formula; symmetry; theory; result; observed
orthorhombic TiMoB; Cmcm; r2SCAN; formation energy from the elements -0.63 eV/atom; -
(101)-oriented monoclinic ZrSnTe4 surface; P2/m; r2SCAN; surface formation energy 0.01 J/m²; -
orthorhombic BaCuTe2O7; Ama2; r2SCAN+DMFT at 600 K; magnetic-ion PDOS normalized to the total DOS at the poorer DMFT gap edge (0 when the gap is absent or determined by a wide band) 6 %; -
cubic Ti4Cu2O; Fd-3m; r2SCAN; bulk elastic modulus 166 GPa; -
orthorhombic Sr2Cu2O5; Pna21; r2SCAN+U+rVV10; net spin moment 0.00 μB/atom; -
Rb2CrSe3; Cmcm; r2SCAN+U; V/N 31.5 Å3/atom; -
(11-26)-oriented rhombohedral Fe6Ga surface; R-3m; r2SCAN; surface formation energy 2.41 J/m²; -
ScFe4Si2; Pnnm; r2SCAN; bulk elastic modulus 139 GPa; -
orthorhombic CaTi2O4; Cmcm; PBEsol+DMFT at 600 K; magnetic-ion PDOS normalized to the total DOS at the poorer DMFT gap edge (0 when the gap is absent or determined by a wide band) 0.00 %; -
triclinic ZnNi9O10; P-1; r2SCAN+DMFT at 600 K, paramagnetic; "largest instantaneous local magnetic moment along one axis from DMFT 1.91 μB; maximum single-axis long-lived local moment of the paramagnetic phase from DMFT 1.88 μB; Eg (DMFT, paramagnetic) 4.6 eV"; -
AgZn2GaSe4; I-42m; r2SCAN; "G 24 GPa; Young modulus 63 GPa"; -
monoclinic SrP3; C2/m; r2SCAN; net spin moment 0.00 μB/atom; -
monoclinic V2OF8; P2/c; HSE06; "theoretical direct band gap 4.00 eV; volumetric mass density 2.29 g cm⁻³"; -
CaSi7P10; P1; r2SCAN; "G 32 GPa; Young modulus 79 GPa"; -
triclinic C15H14ON2; P-1; HSE06; theoretical direct band gap 4.91 eV; -
rocksalt barium monosulfide; -; r2SCAN; "volumetric mass density 4.24 g cm⁻³; decomposition energy ΔEd (compound minus competing phases) -330 meV/atom; cohesive energy 4.92 eV/atom"; density 4.25 g/cm³ (given as specific gravity), cohesive energy 918 kJ/mol, or 4.76 eV per atom (heats of formation)